Task: estimate the SG4 result for In2AlNAs2 in P3m1.
Answer: mean density of states in a window of roughly ±0.2 eV centred on EF 0.122 states/eV per atom

Q: What does revTPSS give for CsCo2P2 in I4/mmm (+0.8% axial strain in the [001] direction)?
A: The mean density of states in a window of roughly ±0.2 eV centred on EF is 0.465 states/eV per atom.

Q: What does r²SCAN+D3(BJ)-ATM give for CaAg4P2 in Cmmm (+1.6% (001) biaxial strain)?
A: The mean density of states in a window of roughly ±0.2 eV centred on EF is 0.246 states/eV per atom, the strain energy per atom is 3.660 meV/atom and the average in-plane stress (σxx + σyy)/2 (tensile > 0) is 1.976 GPa.

Q: What does vdW-DF-cx give for LaPdCuGa in R3m?
A: The mean density of states in a window of roughly ±0.2 eV centred on EF is 0.691 states/eV per atom and the average Fermi velocity is 4.289 10⁵ m/s.

Task: estimate the optB88-vdW result for AuAg2Zn in P4/mmm.
Answer: mean density of states in a window of roughly ±0.2 eV centred on EF 0.291 states/eV per atom and average Fermi velocity 10.87 10⁵ m/s

Q: What does MS2 give for W in Pm-3n (-1.2% (110) biaxial strain)?
A: The mean density of states in a window of roughly ±0.2 eV centred on EF is 0.304 states/eV per atom.

Task: estimate the r²SCAN+SOC result for Mg2AuRh in Fm-3m (at the lattice parameters of Mg2AuAg).
Answer: mean density of states in a window of roughly ±0.2 eV centred on EF 0.504 states/eV per atom and average Fermi velocity 5.783 10⁵ m/s

Task: estimate the DFT (PBEsol) result for Ca4Zn in I4/mmm.
Answer: mean density of states in a window of roughly ±0.2 eV centred on EF 1.032 states/eV per atom, polycrystalline shear modulus in the Voigt-Reuss-Hill approximation 14.03 GPa, VRH Young's modulus 34.86 GPa, elastic stiffness constant C11 46.23 GPa, elastic stiffness constant C12 6.92 GPa and elastic stiffness constant C13 15.63 GPa

Q: What does DFT (PBEsol) give for MoPt2Cu in Pmmm?
A: The mean density of states in a window of roughly ±0.2 eV centred on EF is 0.735 states/eV per atom, the average Fermi velocity is 4.443 10⁵ m/s, the polycrystalline shear modulus in the Voigt-Reuss-Hill approximation is 116.9 GPa, the VRH Young's modulus is 305.9 GPa, the Drude ħω_p (rms average over x, y and z) is 5.953 eV and the ρ × λ (directional average) is 8.018 10⁻¹⁶ Ω m².

Task: estimate the rVV10 result for Cu2HgSnSe3Te in Cm (-1.5% biaxial strain in the (010) plane).
Answer: mean density of states in a window of roughly ±0.2 eV centred on EF 0.094 states/eV per atom

Q: What does DFT (PBEsol) give for HfZrRu2As2 in P-4m2?
A: The mean density of states in a window of roughly ±0.2 eV centred on EF is 1.173 states/eV per atom, the polycrystalline shear modulus in the Voigt-Reuss-Hill approximation is 50.94 GPa, the VRH Young's modulus is 138.5 GPa, the elastic stiffness constant C11 is 232.7 GPa, the elastic stiffness constant C12 is 126.1 GPa and the elastic stiffness constant C13 is 132.7 GPa.

Q: What does LAK give for ZrAu in P4/nmm?
A: The mean density of states in a window of roughly ±0.2 eV centred on EF is 0.504 states/eV per atom and the average Fermi velocity is 4.822 10⁵ m/s.

Q: What does vdW-DF-cx give for BaSrPdAg in Amm2 (+2% (001) biaxial strain)?
A: The mean density of states in a window of roughly ±0.2 eV centred on EF is 0.517 states/eV per atom, the average Fermi velocity is 4.911 10⁵ m/s, the strain energy per atom is 4.551 meV/atom and the average in-plane stress (σxx + σyy)/2 (tensile > 0) is 1.202 GPa.

Q: What does HSE06 hybrid DFT give for HfZr2Pt3In3 in Amm2?
A: The mean density of states in a window of roughly ±0.2 eV centred on EF is 0.200 states/eV per atom.

Q: What does HSE06 hybrid DFT give for LaRhSi2 in R-3m?
A: The mean density of states in a window of roughly ±0.2 eV centred on EF is 0.322 states/eV per atom and the average Fermi velocity is 5.744 10⁵ m/s.

Q: What does DFT-LDA give for SrNi2Ga3 in P6/mmm?
A: The mean density of states in a window of roughly ±0.2 eV centred on EF is 0.705 states/eV per atom.